Simulation summary

We ran LAK on r2SCAN geometries on a Ga atom (bonded to 5 O at 1.86 to 2.27 Å) in InGaZnO4 in the amorphous phase (defect-free, quenched sample 7) (remark: such values missed their lab check; a learned potential made the glass) and found that its quadrupole coupling C_Q of ⁷¹Ga is 18.7 MHz.